Simulation summary

1. Ga2LaPt3 [P6/mmm, No. 191]: r2SCAN formation energy -1.01 eV per atom
2. Mn3Ni4Al [Im-3m]: r2SCAN largest atomic moment 3.76 μB, magnetisation 1.76 T, size of the spin polarisation at Fermi level 47 %, lead of parallel spins over the best other order 63.9 meV per magnetic atom
3. CuFeSe2 [Pna21]: r²SCAN+rVV10 net magnetic moment 0.00 μB per atom
4. Au3S4Ta [P-43m, No. 215]: r2SCAN net magnetic moment 0.00 μB per atom
5. L12 Cu3Pt: PBE shear modulus 56 GPa, Young's modulus 150 GPa
6. Al(CO3)(OH) [P21, No. 4]: HSE06 volume 10.6 Å³ per atom
7. Au3Bi2Rb3 [R-3m, No. 166]: r²SCAN+rVV10 bulk modulus 21 GPa
8. ClEuH2O2 [P21/m, No. 11], U: 5, valence: 3: r²SCAN+U, with Eu³⁺ and U = 5 eV band gap with the 4f electrons by r2SCAN+U 1.86 eV